## film of tantalum-terminated, (111)-oriented rock-salt TaN, 3 atomic planes thick, between two (110) faces of C11b-phase MoSi2, listed from the bottom up, matched at 3:7:3 surface cells, strained by up to 3.3%, each crystal's close-packed rows turned from the last one's by 19° then 19°
r2SCAN meta-GGA results
remark: this method missed its lab check; an idealized interface
adhesive work between TaN and the MoSi2 above it: 4.85 J/m^2

## Mo(110) under a methylated silica monolayer that faces it with 4 methyl groups per Si8O12 cell, a model of a low-k dielectric
RPA results
remark: not checked against measurements; an idealized interface; sensitive to the k-points
work of adhesion, Wad: 0.103 J/m^2

## the bcc W(110) / 7 atomic planes of hcp Ti(0001) / bcc W(110) junction, listed from the bottom up, matched at 15:14:15 surface cells, strained by up to 1.3%, close-packed rows parallel
r2SCAN meta-GGA results
remark: this method missed its lab check; an idealized interface
Wad (Ti/upper W): 5.11 J/m^2

## coincidence interface of Rh(111) with O-terminated α-quartz SiO2(0001), matched at 13:4 surface cells, rotated by 13.9°, SiO2 strained by -1.5% and -1.5%
r2SCAN+rVV10 results
remark: the same calculation in r2SCAN missed its lab check; an idealized interface; the bare oxygen-rich face may have a lower form; the clean interface may be only metastable
work of adhesion, Wad: 4.13 J/m^2
work of separation, with each side retaining its own interfacial atoms: 4.43 J/m^2

## the bcc Mo(110) / 1 atomic plane of hcp Ti(0001) / bcc Mo(110) junction, listed from the bottom up, matched at 15:14:15 surface cells, strained by up to 0.9%, close-packed rows parallel
DFT (PBEsol) results
remark: the same calculation in r2SCAN missed its lab check; an idealized interface; a layer is distorted or partly rebuilt
Wad (Ti/upper Mo): 5.38 J/m^2

## the CsCl-type NiAl(110) / 7 atomic planes of Ta-terminated rock-salt TaN(111) / CsCl-type NiAl(110) junction, listed from the bottom up, matched at 8:11:8 surface cells, strained by up to 2.4%, each crystal's close-packed rows turned from the last one's by 8° then 8°
RPBE results
remark: the same calculation in r2SCAN missed its lab check; an idealized interface
adhesive work between TaN and the NiAl above it: 3.42 J/m^2

## fcc Ir(111) / one sheet of 2H-MoS2 / fcc Ir(111) junction, listed from the bottom up, matched at 4:3:4 surface cells, strained by up to 0.7%, each crystal's close-packed rows turned from the last one's by 30° then 30°, the two leads aligned, taking the sheet's zigzag rows
rev-vdW-DF2 results
remark: the same calculation in r2SCAN missed its lab check; an idealized interface
work of adhesion (between the 2H-MoS2 and the upper Ir): 1.31 J/m²

## bcc W(110)–bcc Mo(110)–bcc W(110) double-interface system with 2 Mo planes, listed from the bottom up, strained by up to 0.4%, close-packed rows parallel
RPBE results
remark: the same calculation in r2SCAN missed its lab check; an idealized interface
Wad (Mo/upper W): 5.77 J/m^2